Compound, Space group, Theory, Heat of formation [eV atom⁻¹]
HfZr3Co4Ni4In4, "P-43m, no. 215", r²SCAN, -0.39
MnPdPtO6, "P312, no. 149", rev-vdW-DF2, -0.95